First-principles data

Compound  Space group  Case  Method  Result
orthorhombic MoW  Cmmm  -3% biaxial strain in the (001) plane  DFT-PBEsol  maximum distance from Mo to its first-shell neighbors 2.742 Å; perpendicular strain ε⊥ along the (001) normal 2.561 %
Hf2MoMnAl2  Amm2  +2% biaxial strain in the (010) plane  DFT-PBE  maximum distance from Mo to its first-shell neighbors 3.100 Å; perpendicular strain ε⊥ along the (010) normal -1.365 %
orthorhombic Mo3Te8W  Pmm2  -  rVV10  maximum distance from Mo to its first-shell neighbors 2.769 Å
orthorhombic Mo3S8W  Imm2  -1.5% biaxial strain in the (010) plane  PBE+D3(BJ)  maximum distance from Mo to its first-shell neighbors 2.395 Å; perpendicular strain ε⊥ along the (010) normal 0.525 %
orthorhombic CMo2  Pbcn  +3% uniaxial strain along [100]  DFT-PBE  maximum distance from Mo to its first-shell neighbors 2.126 Å; avg. transverse strain εT -0.972 %
WMoS2Se2  Cm  +0.5% biaxial strain in the (100) plane  PBE+D3(BJ)  maximum distance from Mo to its first-shell neighbors 2.532 Å; perpendicular strain ε⊥ along the (100) normal -0.186 %
TaW2Mo2  C2/m  +0.8% biaxial strain in the (001) plane  DFT-r2SCAN  maximum distance from Mo to its first-shell neighbors 2.827 Å; perpendicular strain ε⊥ along the (001) normal -0.768 %
orthorhombic MoS8W3  Imm2  -1.2% uniaxial strain along [001]  PBE+D3(BJ)  maximum distance from Mo to its first-shell neighbors 2.401 Å; avg. transverse strain εT 0.208 %
orthorhombic CrMoO12W2  Imm2  -  DFT-PBEsol  maximum distance from Mo to its first-shell neighbors 1.891 Å
monoclinic C4Mo3Ti  C2/m  +0.5% biaxial strain in the (001) plane  DFT-PBEsol  maximum distance from Mo to its first-shell neighbors 2.198 Å; perpendicular strain ε⊥ along the (001) normal -0.280 %
monoclinic Mo3S3Se3Te2W  Pm  +3% biaxial strain in the (001) plane  PBE+D3(BJ)  maximum distance from Mo to its first-shell neighbors 2.724 Å; perpendicular strain ε⊥ along the (001) normal -1.199 %
orthorhombic MoTe4W  Pmmn  -1.5% uniaxial strain along [001]  rVV10  maximum distance from Mo to its first-shell neighbors 2.765 Å; avg. transverse strain εT 0.314 %
monoclinic MoO8V3  Cm  at 6 GPa  DFT-r2SCAN  maximum distance from Mo to its first-shell neighbors 2.152 Å; volume strain εV -2.974 %
orthorhombic Mo5Ta  Cmmm  +1% biaxial strain in the (001) plane  DFT-PBE  maximum distance from Mo to its first-shell neighbors 3.243 Å; perpendicular strain ε⊥ along the (001) normal -0.655 %
Ti4CrMoN6  C2/m  +2.4% uniaxial strain along [100]  DFT-PBEsol  maximum distance from Mo to its first-shell neighbors 2.193 Å; avg. transverse strain εT -0.676 %
orthorhombic GeMoSi3V  Amm2  at 3 GPa  DFT-r2SCAN  maximum distance from Mo to its first-shell neighbors 2.690 Å; volume strain εV -1.519 %
Mo4SSeTe6  Pm  +1% uniaxial strain along [010]  r²SCAN+D3(BJ)  maximum distance from Mo to its first-shell neighbors 2.726 Å; avg. transverse strain εT -0.205 %
orthorhombic B2MnMoW  Cmmm  -0.75% biaxial strain in the (001) plane  DFT-PBEsol  maximum distance from Mo to its first-shell neighbors 2.325 Å; perpendicular strain ε⊥ along the (001) normal 0.641 %
MoPtNiAl3  Amm2  -  DFT-r2SCAN  maximum distance from Mo to its first-shell neighbors 2.955 Å
monoclinic MoO6W  Pm  -1.2% uniaxial strain along [010]  rVV10  maximum distance from Mo to its first-shell neighbors 2.148 Å; avg. transverse strain εT 0.619 %
orthorhombic MoN2W  Pnnm  -  DFT-PBE  maximum distance from Mo to its first-shell neighbors 2.192 Å
orthorhombic Mo2NbTaW2  Amm2  +1.6% biaxial strain in the (100) plane  DFT-PBEsol  maximum distance from Mo to its first-shell neighbors 3.261 Å; perpendicular strain ε⊥ along the (100) normal -1.153 %
orthorhombic MoTaW  Fmm2  -  DFT-PBE  maximum distance from Mo to its first-shell neighbors 2.800 Å
orthorhombic Ir2Mo3Pt2W  Pmm2  +3.6% uniaxial strain along [010]  DFT-PBEsol  maximum distance from Mo to its first-shell neighbors 2.834 Å; avg. transverse strain εT -0.859 %
orthorhombic AgAlMo3Nb3  Pmm2  -1.2% uniaxial strain along [010]  DFT-r2SCAN  maximum distance from Mo to its first-shell neighbors 3.174 Å; avg. transverse strain εT 0.304 %
B19 MoIr  Pmma  -2% uniaxial strain along [010]  DFT-r2SCAN  maximum distance from Mo to its first-shell neighbors 2.793 Å; avg. transverse strain εT 0.413 %
monoclinic Mo3Te8Zr  Pm  at 0.5 GPa  rVV10  maximum distance from Mo to its first-shell neighbors 3.096 Å; volume strain εV -1.260 %
monoclinic IrMoSi4Ti2  Pm  -3% biaxial strain in the (001) plane  DFT-PBE  maximum distance from Mo to its first-shell neighbors 2.650 Å; perpendicular strain ε⊥ along the (001) normal 4.402 %
orthorhombic Al4MoNb  F222  at 5 GPa  DFT-PBE  maximum distance from Mo to its first-shell neighbors 2.849 Å; volume strain εV -3.523 %
monoclinic C2Mo3V  Pc  +1% biaxial strain in the (001) plane  DFT-PBEsol  maximum distance from Mo to its first-shell neighbors 2.132 Å; perpendicular strain ε⊥ along the (001) normal -0.807 %